Simulation summary

crystal; symmetry; system; theory; remark; total magnetic moment per atom [μB/atom]
CoPt2O6; P-31m; (11-20)-oriented surface, 10.2 Å film; HSE06; -; 0.44
V3CrSe8; R-3m; -; HSE06; doubtful: the cells may be in different spin or electronic states, so their differences needn't come from the stated change; 0.45
FeCoNi3; I4mm; (1 1 0)-oriented surface, 6.9 Å film; LDA; -; 1.25
Ti4MnBi2; I4/mcm; -; rMS-RPBEl; -; 0.07
NbRhSb; F-43m; (110) surface, 4.3 Å film; HSE06; -; 0.33
MnCo5Ga4; P4/mmm; (1 1 0)-oriented surface, 8.0 Å film; HSE06; -; 1.15
VTaGe; P-62m; -; r2SCAN; -; 0.42
Mn3Fe2Co; -; (010)-oriented slab, about 8 Å thick (on the ordered crystal's own axes), with Ni for the outermost Mn; r2SCAN; -; 2.56
IrPdCo2Si2; P4mm; -; PBEsol+SOC; -; 0.19
CrRh4; -; (110) film, about 13 Å thick ({210} on the underlying cubic axes), with Co for the outermost Rh; r2SCAN; -; 0.77
LaCoPoO6; P312; (11-20)-oriented surface, 10.4 Å film; HSE06; -; 0.11
Li3OsO4; C2/m; (0 1 0)-oriented surface, 4.3 Å film; HSE06; not the ground state; 0.21